- gaseous Sn(OEt), name: ethoxotin: binary-encounter-Bethe (BEB) theory on G0W0 levels//ωB97X-D3(BJ) (remark: not checked against measurements) electron-impact ionization rate coefficient (Maxwellian electrons, kT = 2 eV) 1.2e-15 m³/s, electron-impact ionization rate coefficient (Maxwellian electrons, kT = 3 eV) 5.7e-15 m³/s, electron-impact ionization rate coefficient (Maxwellian electrons, kT = 5 eV) 2.6e-14 m³/s, electron-impact ionization rate coefficient (Maxwellian electrons, kT = 10 eV) 1e-13 m³/s
- gaseous Co(NH2)(chd), name: amido(1,3-cyclohexadiene)cobalt: binary-encounter-Bethe (BEB) theory on G0W0 levels//ωB97X-D3(BJ) (remark: not checked against measurements; a ground state's spin is unsure) electron-impact ionization rate coefficient (Maxwellian electrons, kT = 2 eV) 1.1e-15 m³/s, electron-impact ionization rate coefficient (Maxwellian electrons, kT = 3 eV) 6.6e-15 m³/s, electron-impact ionization rate coefficient (Maxwellian electrons, kT = 5 eV) 3.4e-14 m³/s, electron-impact ionization rate coefficient (Maxwellian electrons, kT = 10 eV) 1.6e-13 m³/s
- gaseous InCl2(OH2), name: aquadichloroindium: binary-encounter-Bethe (BEB) theory on G0W0 levels//ωB97X-D3(BJ) (remark: not checked against measurements) electron-impact ionization rate coefficient (Maxwellian electrons, kT = 2 eV) 4.2e-16 m³/s, electron-impact ionization rate coefficient (Maxwellian electrons, kT = 3 eV) 3.3e-15 m³/s, electron-impact ionization rate coefficient (Maxwellian electrons, kT = 5 eV) 2.1e-14 m³/s, electron-impact ionization rate coefficient (Maxwellian electrons, kT = 10 eV) 1e-13 m³/s
- gaseous InBr2, name: indium dibromide: binary-encounter-Bethe (BEB) theory on G0W0 levels//ωB97X-D3(BJ) (remark: not checked against measurements) electron-impact ionization rate coefficient (Maxwellian electrons, kT = 2 eV) 5.6e-16 m³/s, electron-impact ionization rate coefficient (Maxwellian electrons, kT = 3 eV) 4.2e-15 m³/s, electron-impact ionization rate coefficient (Maxwellian electrons, kT = 5 eV) 2.4e-14 m³/s, electron-impact ionization rate coefficient (Maxwellian electrons, kT = 10 eV) 1.1e-13 m³/s
- gaseous AlF(NH2)2, name: diamidofluoroaluminium: binary-encounter-Bethe (BEB) theory on G0W0 levels//ωB97X-D3(BJ) (remark: not checked against measurements) electron-impact ionization rate coefficient (Maxwellian electrons, kT = 2 eV) 1.9e-16 m³/s, electron-impact ionization rate coefficient (Maxwellian electrons, kT = 3 eV) 1.6e-15 m³/s, electron-impact ionization rate coefficient (Maxwellian electrons, kT = 5 eV) 1.1e-14 m³/s, electron-impact ionization rate coefficient (Maxwellian electrons, kT = 10 eV) 5.8e-14 m³/s
- gaseous CrF4, name: chromium tetrafluoride: binary-encounter-Bethe (BEB) theory on G0W0 levels//ωB97X-D3(BJ) (remark: not checked against measurements) electron-impact ionization rate coefficient (Maxwellian electrons, kT = 2 eV) 1.9e-17 m³/s, electron-impact ionization rate coefficient (Maxwellian electrons, kT = 3 eV) 3.3e-16 m³/s, electron-impact ionization rate coefficient (Maxwellian electrons, kT = 5 eV) 3.9e-15 m³/s, electron-impact ionization rate coefficient (Maxwellian electrons, kT = 10 eV) 3.1e-14 m³/s
- gaseous In(OH)3, name: trihydroxoindium: binary-encounter-Bethe (BEB) theory on G0W0 levels//ωB97X-D3(BJ) (remark: not checked against measurements) electron-impact ionization rate coefficient (Maxwellian electrons, kT = 2 eV) 1.4e-16 m³/s, electron-impact ionization rate coefficient (Maxwellian electrons, kT = 3 eV) 1.4e-15 m³/s, electron-impact ionization rate coefficient (Maxwellian electrons, kT = 5 eV) 1e-14 m³/s, electron-impact ionization rate coefficient (Maxwellian electrons, kT = 10 eV) 6e-14 m³/s
- gaseous GaH(PH3), name: hydrido(phosphine)gallium: binary-encounter-Bethe (BEB) theory on G0W0 levels//ωB97X-D3(BJ) (remark: not checked against measurements) electron-impact ionization rate coefficient (Maxwellian electrons, kT = 2 eV) 8.7e-16 m³/s, electron-impact ionization rate coefficient (Maxwellian electrons, kT = 3 eV) 4.8e-15 m³/s, electron-impact ionization rate coefficient (Maxwellian electrons, kT = 5 eV) 2.2e-14 m³/s, electron-impact ionization rate coefficient (Maxwellian electrons, kT = 10 eV) 8.9e-14 m³/s
- gaseous MoCl2(NMe2), name: dichloro(dimethylamido)molybdenum: binary-encounter-Bethe (BEB) theory on G0W0 levels//ωB97X-D3(BJ) (remark: not checked against measurements) electron-impact ionization rate coefficient (Maxwellian electrons, kT = 2 eV) 7.2e-16 m³/s, electron-impact ionization rate coefficient (Maxwellian electrons, kT = 3 eV) 5.3e-15 m³/s, electron-impact ionization rate coefficient (Maxwellian electrons, kT = 5 eV) 3.2e-14 m³/s, electron-impact ionization rate coefficient (Maxwellian electrons, kT = 10 eV) 1.6e-13 m³/s
- gaseous AlCl2(SMe), name: dichloro(methanethiolato)aluminium: binary-encounter-Bethe (BEB) theory on G0W0 levels//ωB97X-D3(BJ) (remark: not checked against measurements) electron-impact ionization rate coefficient (Maxwellian electrons, kT = 2 eV) 3.7e-16 m³/s, electron-impact ionization rate coefficient (Maxwellian electrons, kT = 3 eV) 3.3e-15 m³/s, electron-impact ionization rate coefficient (Maxwellian electrons, kT = 5 eV) 2.3e-14 m³/s, electron-impact ionization rate coefficient (Maxwellian electrons, kT = 10 eV) 1.2e-13 m³/s
- gaseous ZrCl2(OiPr), name: dichloro(isopropoxo)zirconium: binary-encounter-Bethe (BEB) theory on G0W0 levels//ωB97X-D3(BJ) (remark: not checked against measurements) electron-impact ionization rate coefficient (Maxwellian electrons, kT = 2 eV) 7.1e-16 m³/s, electron-impact ionization rate coefficient (Maxwellian electrons, kT = 3 eV) 5e-15 m³/s, electron-impact ionization rate coefficient (Maxwellian electrons, kT = 5 eV) 3.1e-14 m³/s, electron-impact ionization rate coefficient (Maxwellian electrons, kT = 10 eV) 1.6e-13 m³/s
- gaseous Sn(vinyl)4, name: tetravinyltin: binary-encounter-Bethe (BEB) theory on G0W0 levels//ωB97X-D3(BJ) (remark: not checked against measurements) electron-impact ionization rate coefficient (Maxwellian electrons, kT = 2 eV) 8.2e-16 m³/s, electron-impact ionization rate coefficient (Maxwellian electrons, kT = 3 eV) 6.4e-15 m³/s, electron-impact ionization rate coefficient (Maxwellian electrons, kT = 5 eV) 3.9e-14 m³/s, electron-impact ionization rate coefficient (Maxwellian electrons, kT = 10 eV) 1.9e-13 m³/s
- gaseous La(OAc)3, name: tris(acetato)lanthanum: binary-encounter-Bethe (BEB) theory on Hartree-Fock orbitals with an ωB97M-V threshold (remark: not checked against measurements) electron-impact ionization rate coefficient (Maxwellian electrons, kT = 2 eV) 3.6e-16 m³/s, electron-impact ionization rate coefficient (Maxwellian electrons, kT = 3 eV) 3.3e-15 m³/s, electron-impact ionization rate coefficient (Maxwellian electrons, kT = 5 eV) 2.4e-14 m³/s, electron-impact ionization rate coefficient (Maxwellian electrons, kT = 10 eV) 1.4e-13 m³/s
- gaseous AsCl2(OiPr), name: dichloro(isopropoxy)arsine: binary-encounter-Bethe (BEB) theory on G0W0 levels//ωB97X-D3(BJ) (remark: not checked against measurements) electron-impact ionization rate coefficient (Maxwellian electrons, kT = 2 eV) 3.5e-16 m³/s, electron-impact ionization rate coefficient (Maxwellian electrons, kT = 3 eV) 3.4e-15 m³/s, electron-impact ionization rate coefficient (Maxwellian electrons, kT = 5 eV) 2.5e-14 m³/s, electron-impact ionization rate coefficient (Maxwellian electrons, kT = 10 eV) 1.4e-13 m³/s
- gaseous Zr(OMe)4(OH2), name: aquatetramethoxozirconium: binary-encounter-Bethe (BEB) theory on Hartree-Fock orbitals with an ωB97M-V threshold (remark: not checked against measurements) electron-impact ionization rate coefficient (Maxwellian electrons, kT = 2 eV) 4.7e-16 m³/s, electron-impact ionization rate coefficient (Maxwellian electrons, kT = 3 eV) 3.9e-15 m³/s
- gaseous SiMe(NH2)2, name: diamido(methyl)silicon: binary-encounter-Bethe (BEB) theory on G0W0 levels//ωB97X-D3(BJ) (remark: not checked against measurements) electron-impact ionization rate coefficient (Maxwellian electrons, kT = 2 eV) 7.3e-16 m³/s, electron-impact ionization rate coefficient (Maxwellian electrons, kT = 3 eV) 4.1e-15 m³/s, electron-impact ionization rate coefficient (Maxwellian electrons, kT = 5 eV) 2.1e-14 m³/s, electron-impact ionization rate coefficient (Maxwellian electrons, kT = 10 eV) 9.7e-14 m³/s
- gaseous TeO(OH), name: hydroxooxotellurium: binary-encounter-Bethe (BEB) theory on G0W0 levels//ωB97X-D3(BJ) (remark: not checked against measurements) electron-impact ionization rate coefficient (Maxwellian electrons, kT = 2 eV) 2.5e-16 m³/s, electron-impact ionization rate coefficient (Maxwellian electrons, kT = 3 eV) 1.9e-15 m³/s, electron-impact ionization rate coefficient (Maxwellian electrons, kT = 5 eV) 1.1e-14 m³/s, electron-impact ionization rate coefficient (Maxwellian electrons, kT = 10 eV) 5.7e-14 m³/s
- gaseous Se(SH), name: (sulfanyl)selenium: binary-encounter-Bethe (BEB) theory on G0W0 levels//ωB97X-D3(BJ) (remark: not checked against measurements) electron-impact ionization rate coefficient (Maxwellian electrons, kT = 2 eV) 4.7e-16 m³/s, electron-impact ionization rate coefficient (Maxwellian electrons, kT = 3 eV) 3.2e-15 m³/s, electron-impact ionization rate coefficient (Maxwellian electrons, kT = 5 eV) 1.8e-14 m³/s, electron-impact ionization rate coefficient (Maxwellian electrons, kT = 10 eV) 7.7e-14 m³/s
- gaseous SeO3, name: selenium trioxide: binary-encounter-Bethe (BEB) theory on G0W0 levels//ωB97X-D3(BJ) (remark: not checked against measurements) electron-impact ionization rate coefficient (Maxwellian electrons, kT = 2 eV) 4.4e-17 m³/s, electron-impact ionization rate coefficient (Maxwellian electrons, kT = 3 eV) 5.9e-16 m³/s, electron-impact ionization rate coefficient (Maxwellian electrons, kT = 5 eV) 5.6e-15 m³/s, electron-impact ionization rate coefficient (Maxwellian electrons, kT = 10 eV) 3.8e-14 m³/s
- gaseous Zr(NCO)(NMe2)3, name: tris(dimethylamido)(isocyanato)zirconium: binary-encounter-Bethe (BEB) theory on G0W0 levels//ωB97X-D3(BJ) (remark: not checked against measurements) electron-impact ionization rate coefficient (Maxwellian electrons, kT = 2 eV) 1.2e-15 m³/s, electron-impact ionization rate coefficient (Maxwellian electrons, kT = 3 eV) 8.2e-15 m³/s, electron-impact ionization rate coefficient (Maxwellian electrons, kT = 5 eV) 4.9e-14 m³/s, electron-impact ionization rate coefficient (Maxwellian electrons, kT = 10 eV) 2.5e-13 m³/s
- gaseous Al(OAc)2, name: bis(acetato)aluminium: binary-encounter-Bethe (BEB) theory on G0W0 levels//ωB97X-D3(BJ) (remark: not checked against measurements) electron-impact ionization rate coefficient (Maxwellian electrons, kT = 2 eV) 6e-16 m³/s, electron-impact ionization rate coefficient (Maxwellian electrons, kT = 3 eV) 3.7e-15 m³/s, electron-impact ionization rate coefficient (Maxwellian electrons, kT = 5 eV) 2.2e-14 m³/s, electron-impact ionization rate coefficient (Maxwellian electrons, kT = 10 eV) 1.1e-13 m³/s
- gaseous Rh(OAc)2, name: bis(acetato)rhodium: binary-encounter-Bethe (BEB) theory on G0W0 levels//ωB97X-D3(BJ) (remark: not checked against measurements) electron-impact ionization rate coefficient (Maxwellian electrons, kT = 2 eV) 4.7e-16 m³/s, electron-impact ionization rate coefficient (Maxwellian electrons, kT = 3 eV) 3.8e-15 m³/s, electron-impact ionization rate coefficient (Maxwellian electrons, kT = 5 eV) 2.6e-14 m³/s, electron-impact ionization rate coefficient (Maxwellian electrons, kT = 10 eV) 1.4e-13 m³/s
- gaseous Mo(OAc)3, name: tris(acetato)molybdenum: binary-encounter-Bethe (BEB) theory on G0W0 levels//ωB97X-D3(BJ) (remark: not checked against measurements) electron-impact ionization rate coefficient (Maxwellian electrons, kT = 2 eV) 6.4e-16 m³/s, electron-impact ionization rate coefficient (Maxwellian electrons, kT = 3 eV) 4.9e-15 m³/s, electron-impact ionization rate coefficient (Maxwellian electrons, kT = 5 eV) 3.3e-14 m³/s, electron-impact ionization rate coefficient (Maxwellian electrons, kT = 10 eV) 1.8e-13 m³/s
- gaseous AuCl3, name: gold trichloride: binary-encounter-Bethe (BEB) theory on G0W0 levels//ωB97X-D3(BJ) (remark: not checked against measurements) electron-impact ionization rate coefficient (Maxwellian electrons, kT = 2 eV) 2.8e-16 m³/s, electron-impact ionization rate coefficient (Maxwellian electrons, kT = 3 eV) 2.8e-15 m³/s, electron-impact ionization rate coefficient (Maxwellian electrons, kT = 5 eV) 2e-14 m³/s, electron-impact ionization rate coefficient (Maxwellian electrons, kT = 10 eV) 1.1e-13 m³/s